DFT results

Ru(0001) (clean surface), reaction [C2H5O]* + MoCl5 → Cl* + [C2H5O]MoCl4 at a full inhibitor layer of ethanol (bound by EtOH → C2H5O* + ½ H2; 5.7 per nm²), slab cell with a surface area of 1.57 nm² by rev-vdW-DF2//r2SCAN+rVV10 (remark: not checked against measurements; the separated products may be too high) -> energy of the separated products relative to the separated reactants -0.56 eV
the reaction CHCHO* → HCO* + CH* on Ir(111) by RPBE//rev-vdW-DF2 (remark: not checked against measurements) -> ΔE_rxn (species adsorbed separately) -0.40 eV
Si (space group Fd-3m), cleavage through a sheet of interstitial Cu in the (111) plane, copper sheet concentration 1.95/nm², equivalent to 1 in every 4 primitive planar cells, neutral supercell, split at an interlayer distance of 2.36 Å by r2SCAN+rVV10 on r2SCAN geometries (remark: not checked against measurements; may depend on the slab's thickness; less certain, as the guest may lift the face's reconstruction) -> E_seg per Cu atom (bulk → relaxed cleavage surface, negative values weaken cohesion) -0.93 eV, relative change in relaxed W_sep vs. the pure crystal -8.8 %, energy per unit cross-sectional area to cleave into two relaxed surfaces 3.01 J/m2
gaseous PCl, name: phosphorus monochloride by B2GP-PLYP-D3(BJ)//ωB97X-D3(BJ) (remark: not checked against measurements) -> vertical ionisation energy (VIE) 9.28 eV, adiabatic ionization energy 9.15 eV, VEA 0.91 eV, electron affinity E(optimized neutral) − E(optimized anion) 1.07 eV, anion VDE 1.19 eV
RhCl(PF3)2 + HCOOH → Rh(HCOO)(PF3)2 + HCl (gas-phase protonolysis) by ωB97X-D3(BJ) -> Rh–Cl interatomic distance for the bond that reacts in the first reactant 2.26 Å, MBO(Rh–Cl) for the reacting bond in the first reactant 0.86, Hirshfeld partial charge on the Rh atom of the first reactant 0.13 e, r(H-O) for the reacting bond of reactant 2 0.97 Å, Mayer bond order of the second reactant's reacting hydrogen–oxygen bond 0.95
initially clean m-HfO2(-111) after O → 2 Cl exchange at 1.5 O sites per nm², reaction O(surface) + Cl2(g) → 2 Cl(surface) + 1/2 O2(g), A = 1.31 nm² per surface cell by RPBE//r2SCAN+rVV10 (remark: not checked against measurements) -> average reaction energy from zero to this coverage -0.69 eV
Si-N bond-breaking reaction in wet etching of silicon nitride by aqueous H3PO4 plus H3O⁺ (cluster model Si(OH)3-NHSiH3), 3 additional explicit water molecules, 1 M preassociated etchant, associative pathway by ωB97M-V/SMD//B3LYP-D4 (remark: this method missed its lab check; the change with temperature is unreliable; ωB97M-V's Si-N barriers are far below those from measured etch rates) -> largest free energy barrier at 80 °C measured from the reactants or any preceding minimum 43.7 kJ/mol, log10 of the pseudo-first-order Eyring rate constant per bond in s⁻¹ at 80 °C and 1 mol/L preassociated etchant 6.4, largest free energy barrier at 160 °C measured from the reactants or any preceding minimum 60.7 kJ/mol, log10 of the pseudo-first-order Eyring rate constant per bond in s⁻¹ at 160 °C and 1 mol/L preassociated etchant 5.6
Co(0001) (clean surface), reaction Ru(tmm)(CO)3 → C7H5O3Ru* + H* (by C-H scission; Ru(tmm)(CO)3 = tricarbonyl(trimethylenemethane)ruthenium) at a full inhibitor layer of aniline (bound by aniline → C6H6N* + ½ H2; 2.0 per nm²), slab cell with a surface area of 1.47 nm² by rev-vdW-DF2//r2SCAN+rVV10 (remark: not checked against measurements; the inhibitors move aside, over an unknown barrier) -> reaction energy from the separated reactants to the adsorbed products -1.90 eV
amorphous InGaZnO4 of low density (5.24 g/cm³), O atom (bonded to 2 Ga and 1 Zn; 3.94 Å from the defect) at an O vacancy holding two H (charge +2; as one H on metal and a hydroxyl; the missing O was bonded to 2 In and 2 Zn; nearest metals Zn at 1.9 Å, Zn at 2.0 Å, In at 2.3 Å, In at 2.7 Å and Ga at 3.5 Å) by LAK on r2SCAN geometries (remark: such values missed their lab check; a learned potential made the glass) -> ¹⁷O quadrupole coupling constant (C_Q) 5.36 MHz
Ga2O3 (amorphous), Ga atom (neighbours O at 1.82, 1.84, 1.86 and 1.91 Å; nearest metal Ga at 2.97 Å; 2.85 Å from the defect) at an O vacancy (charge +2; the missing O was bonded to 3 Ga; nearest metals Ga at 2.6 Å, Ga at 2.8 Å, Ga at 2.8 Å, Ga at 3.0 Å and Ga at 3.2 Å) by LAK on r2SCAN geometries (remark: such values missed their lab check; a learned potential made the glass; the sign means little, as η is near 1) -> nuclear quadrupole coupling constant C_Q of ⁷¹Ga -19.2 MHz, asymmetry η_Q of the quadrupole coupling tensor 0.96
amorphous 10:1:1 indium-gallium-zinc oxide, In atom (bonded to 6 O; 3.17 Å from the defect) at interstitial H (charge -1; as H on metal; nearest metals In at 1.8 Å, In at 1.8 Å, In at 3.2 Å, In at 3.3 Å and In at 3.5 Å) by r²SCAN (remark: not checked against measurements; a learned potential made the glass; usually not the lowest form at this charge; includes a lasting rearrangement of the glass; without the cell's charged background, about 0.2 eV higher per unit of positive charge; with the core hole its sign may differ) -> initial-state In 1s core-level binding energy shift relative to the In average in the defect-free film -0.14 eV, initial-state In 1s core-level shift (CLS) from the same atom's binding energy in the pristine structure -0.12 eV
gas-phase dissociation GaH2(OSiMe3)⁻ → GaH2⁻ + OSiMe3 by ωB97M-V//ωB97X-D3(BJ) (remark: not checked against measurements) -> fragmentation energy at 0 K 3.95 eV